Simulation summary

| Crystal | Space group | Method | Calculated density [g/cc] | Formation energy ΔE$_{cp}$ relative to the most competing phases [meV atom⁻¹] | Cohesive energy per atom [eV atom⁻¹] |
|---|---|---|---|---|---|
| tetragonal LaCuOTe | #129 | r2SCAN | 7.02 | 3 | 5.32 |